Zr2TiGeO8 [Pmmm] / SevenNet-0 (machine-learned potential) (remark: doubtful: the cell and its end members may not have kept one structure) / formation energy referenced to the Pmmm phases of Zr3GeO8 and Ti3GeO8: 41.35 meV/atom